[r²SCAN] Au4 Bi1 K8 P2 Sb1 (Imm2, No. 44): energy of mixing from K4Au2PBi and K4Au2PSb in the Amm2 structure = 0.132 meV/atom